Computed values

* Li7VAs4 [C2/c]: DFT (PBEsol) formation energy -0.62 eV atom⁻¹
* PdPt<sub>3</sub>Ge<sub>4</sub> [#6]: DFT (PBE) formation energy -0.47 eV atom⁻¹